Computed values

PBE predicts that VNiP (No. 62) has a formation energy per atom of -0.8 eV/atom.
r2SCAN+rVV10 predicts that Ca2BeOsN4 (No. 82) (no spin) has a formation energy per atom of -0.7 eV/atom.
r2SCAN predicts that MgInGaO4 (No. 160) has a formation energy per atom of -2.3 eV/atom.
r2SCAN+rVV10 gives Ca2SnCl6 (R-3) a formation energy per atom of -2.2 eV/atom.
r2SCAN+rVV10 predicts that ordered Ba0.5Ca0.5Cl2 (No. 13) has a formation energy per atom of -2.9 eV/atom.
HSEsol predicts that AgBr2 (No. 166) has a formation energy per atom of -0.3 eV/atom.
r2SCAN gives LiHgAs (No. 186) a formation energy per atom of -0.3 eV/atom.
HSE06+D3 gives Cu3BI6 (No. 1) a formation energy per atom of -0.1 eV/atom.
r2SCAN+U gives Pr4Mn3GeO12 (P-1) a formation energy per atom of -2.9 eV/atom.
PBE predicts that Cs5CuSe3 (No. 25) has a formation energy per atom of -0.9 eV/atom.
PBEsol gives NaBa2RhO6 (No. 225) a formation energy per atom of -1.7 eV/atom.
r2SCAN+rVV10 gives Sn2B2O3Te2 (No. 143) a formation energy per atom of -1.5 eV/atom.